Simulation summary

crystal & space group & case & method & result \\
\hline
CuCo & No. 187 & - & DFT (PBEsol) & D(E) averaged from about 0.2 eV below to about 0.2 eV above E$_F$ 1.035 states/eV per atom; average Fermi velocity 3.121 10⁵ m/s; near-E$_F$ spin polarization -67.29 %; largest local spin magnetic moment μ$_{spin}$ 1.619 μ_B \\
Ca2Mg2HfScGe4 & Amm2 & - & PBEsol+SOC & D(E) averaged from about 0.2 eV below to about 0.2 eV above E$_F$ 0.365 states/eV per atom \\
HgPbSeTe & No. 160 & - & DFT (PBE) & D(E) averaged from about 0.2 eV below to about 0.2 eV above E$_F$ 0.231 states/eV per atom; average Fermi velocity 4.915 10⁵ m/s \\
cupric oxide & No. 131 & [110] axis strained uniaxially by -1% & DFT (PBEsol) & D(E) averaged from about 0.2 eV below to about 0.2 eV above E$_F$ 0.560 states/eV per atom; average Fermi velocity 2.962 10⁵ m/s \\